Calculated properties

hexagonal MoTiN2 (P-6), Hf-on-Ti substitution (Hf_{Ti}) (site 1 of 3), Hf doping level: 16.7% by PBEsol -> density of states within about 0.4 eV of the Fermi level 0.191 states/eV per atom
cubic Au7Ag (Fm-3m), Pd-on-Au substitution (Pd_{Au}) (next to 2 Ag and 10 Au), 1-in-28 replacement by r²SCAN+D3(BJ) -> density of states within about 0.4 eV of the Fermi level 0.264 states/eV per atom
hexagonal VTl2CS (P-6m2) by r2SCAN -> density of states within about 0.4 eV of the Fermi level 0.241 states/eV per atom, spin polarisation near the Fermi level 50.34 %, largest spin moment on one atom 1.047 μB
TaNb3N4 (P-6m2) by r2SCAN -> density of states within about 0.4 eV of the Fermi level 0.083 states/eV per atom
La2NP (R-3m), C substituting for N, under +1% of biaxial strain in the (0001) plane ({111} on the underlying cubic axes), 1 in 7 by r2SCAN (remark: doubtful) -> density of states within about 0.4 eV of the Fermi level 0.228 states/eV per atom
tetragonal FeNi (P4mm), Al-on-Fe substitution (Al_{Fe}) (site 1 of 4), Al doping level: 12.5% by PBE -> density of states within about 0.4 eV of the Fermi level 0.900 states/eV per atom, spin polarisation near the Fermi level -42.99 %, net spin moment of the cell 22.08 μB, largest spin moment on one atom 2.660 μB
cubic Cu2Nb (Fd-3m) by PBEsol (remark: doubtful) -> density of states within about 0.4 eV of the Fermi level 1.299 states/eV per atom
hexagonal MoVN2 (P6_3/mmc) by r2SCAN -> density of states within about 0.4 eV of the Fermi level 0.416 states/eV per atom